Computed values

[SCAN+rVV10] ZrHf4Co intermetallic (P4/mmm), uniaxially strained by +2.4% along [001], zero transverse strain: calculated VBM–CBM gap = 0.00 eV
[HSE] magnesium copper silver iodide (MgCuAgI4) (Aem2): calculated VBM–CBM gap = 3.26 eV
[HSE] Ga2Al5As4Bi3 (R3m), cell parameters taken from Ga2Al5P4Bi3: calculated VBM–CBM gap = 0.00 eV
[HSE] VMnPt4Al2 intermetallic (P4mm), sheared by +0.75% between the [100] and [001] axes: calculated VBM–CBM gap = 0.00 eV
[r²SCANh] yttrium iridium oxide (Y6IrO12) (R-3): calculated VBM–CBM gap = 1.81 eV
[OFR2] In2Al3As3P2 (Imm2): calculated VBM–CBM gap = 1.28 eV
[MS1] C4H5NO3 (P212121): calculated VBM–CBM gap = 4.77 eV
[HSE] FeMg6Ge2 (P-62m), -4.5% biaxial strain in the (11-20) plane: calculated VBM–CBM gap = 0.00 eV
[HSE] gallium aluminum antimonide (GaAlSb2) (Pmm2): calculated VBM–CBM gap = 1.27 eV
[GGA-PBEsol] lanthanum manganese oxide (La3Mn2O7) (I4/mmm): calculated VBM–CBM gap = 0.00 eV
[r²SCAN] Sc3IrO6 (R-3), -0.5% biaxial strain in the (0001) plane: calculated VBM–CBM gap = 2.47 eV
[HSE] BaRhPb3 intermetallic (I4mm): calculated VBM–CBM gap = 0.00 eV